PBE+D3(BJ) run on ReMoSe4 in Pmma, isolated sheet, layer count 2 finished: average nearest-neighbor distance = 2.513 Å, thickness between the outermost atoms = 9.991 Å, avg. interlayer spacing = 6.405 Å
PBE run on C40 NbSi2 in P6222, (0001) surface, 4.4 Å film finished: average nearest-neighbor distance = 2.585 Å, extent of the slab's atomic coordinates along the surface normal = 2.307 Å, closest atom–atom distance = 2.585 Å